Calculated properties

With r2SCAN+rVV10, we obtain for the reaction AsH3(g) → AsH2* + H* (dissociative adsorption) at neighbouring atoms of two dimers in one row (bare Ge and bare Ge) on bare silicon (001) wafer surface, 2×1 reconstructed (surface supercell of 2.36 nm²) a As-Ge distance at the transition state (a bond that the reaction forms) of 2.45 Å, a H-Ge distance at the transition state (a bond that the reaction forms) of 1.89 Å, a As-H distance at the transition state (a bond that the reaction breaks) of 1.79 Å and a lower bound on the transition state's imaginary frequency of 804 cm-1.
Calculations on the bond scission of adsorbed BHBr₂ that gives BBr₂* and H* on tungsten (110) with optB88-vdW//rev-vdW-DF2 (remark: not checked against measurements) yield a reaction energy (each species adsorbed separately) of 0.18 eV.
Calculations on the asymmetric 59° (-9 3 4)/(7 -1 -16) interface in a bicrystal of C11b MoSi₂ with r2SCAN + Landauer transport (remark: this method missed its lab check on pure metals' clean boundaries; sensitive to the cell, as the crystal has few channels; a form of nearly equal energy has another resistance) yield a specific resistance of 20.9 fΩ m², a mean electron reflection probability (incident from the (-9 3 4) grain) of 70.5 %, a mean electron reflection probability (incident from the (7 -1 -16) grain) of 74.7 % and a Landauer conductance per area of 0.03469 ×10¹⁵ S/m².
Calculations on an O atom (neighbours Zn at 1.88 Å (which has 3 O), In at 2.04 Å (3 O), In at 2.08 Å (5 O); 2.81 Å from the defect) at an O vacancy holding one H (charge 0; as H on metal; the missing O was bonded to 1 In, 1 Ga and 2 Zn; nearest metals Ga at 1.9 Å, Zn at 2.4 Å, Zn at 2.5 Å, In at 2.9 Å and Ga at 3.4 Å) in a-InGaZnO₄ (cooling rate 270 K/ps) with r2SCAN (remark: a learned potential made the glass; this form is never the stable one in HSE06) yield a net s spin on the atom (in its PAW sphere) of 0.004 electrons and a net p spin on the atom (in its PAW sphere) of 0.049 electrons.
With PBEsol ΔSCF on r2SCAN+rVV10 geometries, we obtain for a surface C atom (bonded to 4 Si; 1.5 Å below the surface's top heavy atom; one of 8 alike) of bare 4H-SiC(11-20) a core-level C 1s binding energy (from the vacuum level, calibrated to one measured line) of 288.25 eV and a core-level C 1s binding-energy shift (relative to the substrate's own line) of 0.15 eV.
Calculations on CCHCH₂CHCCH₂CH₂CHO/Ru(0001) with r2SCAN+rVV10//rev-vdW-DF2 (remark: the same calculation in rev-vdW-DF2 missed its lab check) yield a formation energy (against CH4(g), H2O(g) and H2(g)) of 7.20 eV.
Calculations on a Ga atom (bonded to 4 O at 1.81 to 1.90 Å; 0.4 Å into the amorphous In3GaZn2O8 from the interface) in a stack of bilayer of a-Al₂O₃ on top of a-In₃GaZn₂O₈ with HSE06 ΔSCF (remark: atoms' shifts narrowly missed their lab check; one small model of the interface) yield a core-level Ga 2p binding-energy shift (relative to the mean line inside the amorphous In3GaZn2O8) of -0.07 eV.
Calculations on half-Heusler MgPdSb with RPBE (remark: not checked against measurements) yield an electron-phonon coupling constant λ of 0.371, a transport electron-phonon coupling constant λ_tr of 0.370 and a logarithmic average phonon energy ω_log of 12.1 meV.
With rev-vdW-DF2, we obtain for CH₃N(C)CH/Rh(111) a net Bader charge on the adsorbate of -0.20 e, a work function change on adsorption (one adsorbate per 1.01 nm²) of -1.17 eV and a highest harmonic wavenumber of the adsorbate of 3054 cm-1.
Calculations on gaseous WCl(OH) (name: chloro(hydroxo)tungsten) with PBE0-D3(BJ)//ωB97X-D3(BJ) (remark: not checked against measurements; a ground state's spin is unsure) yield a vertical ionization energy of 7.36 eV, an adiabatic ionization energy of 7.30 eV, a vertical electron affinity of 0.70 eV and an adiabatic electron affinity of 1.23 eV.
Calculations on the point defect Yᵢ in Si (N↑ − N↓ equivalent to 2 μB at q = +1 and 3 μB at q = 0) with HISS (remark: the spin is unsure; such values missed their lab check) yield a vertical emission energy if radiative (electron capture at charge +1) of 0.17 eV, a vertical photoionization energy (electron release from charge 0) of 0.29 eV, a vertical emission energy if radiative (hole capture at charge 0) of 1.13 eV and a vertical photoionization energy (hole release from charge +1) of 1.25 eV.
With r2SCAN + dilute-defect thermodynamics with r2SCAN vibrations, we obtain for the point defect Pdᵢ in hexagonal Pd₂Si [P-62m] (most stable open-site configuration found, dumbbells excluded) (remark: not checked against measurements; the vibrations may not be converged with the k-points; the crystal distorts easily, so it may depend on the cell; may be far off, as the crystal is nearly unstable) a log10 of the equilibrium concentration per lattice site at 400 °C (stoichiometric crystal) of -8.3, a log10 of the equilibrium concentration per lattice site at 400 °C (0.2 at.% excess Pd) of -5.4 and a log10 of the equilibrium concentration per lattice site at 400 °C (0.2 at.% excess Si) of -11.7.
Calculations on the reaction O(surface) + 2 HF(g) → 2 F(surface) + H2O(g) on initially bare wurtzite ZnO(10-10) with 8.9 O per 100 Å² each replaced by 2 F (cell area 1.34 nm²) with rev-vdW-DF2//r2SCAN+rVV10 (remark: not checked against measurements) yield a mean reaction energy (from zero up to this coverage) of -1.27 eV and a mean reaction energy (from 6.0 per nm² up to this coverage) of -0.82 eV.
With CCSD(T)//PBE0-D3(BJ), we obtain for the gas-phase reaction Mo(CO)5 → Mo(CO)4 + CO a bond dissociation enthalpy at 298 K of 149.6 kJ/mol.
Calculations on an O atom (bonded to 1 In and 3 Zn at 1.94 to 2.12 Å) in amorphous In-Ga-Zn-O (In:Ga:Zn = 3:1:1) (undefected host, quenched structure no. 3) with HSE06 on r2SCAN geometries (remark: such values missed their lab check; a learned potential made the glass) yield a quadrupole coupling C_Q of ¹⁷O of 3.16 MHz.
With r2SCAN+rVV10, we obtain for atomic N adsorbed on bare θ-TaN(0001), ending in Ta (coverage 1.12 per nm²) (remark: this method missed its lab check; the surface is metastable, as it has a lower form) an adsorption energy (negative if bound) of -7.79 eV and an adsorption energy (against half a free N2 molecule) of -3.00 eV.